Simulation summary

free-standing (112) slab of tetragonal (P42/nmc) ZrO₂ with 8 cation layers, indexed on a 3.6 × 3.6 × 5.2 Å cell, bare | r2SCAN+rVV10 (remark: not checked against measurements; it may have no barrier to the lower form; only metastable) | mean cation–O bond length for 3-coordinate O at the surface: 2.18 Å | average Bader charge on surface O atoms bonded to 3 cations: -1.31 e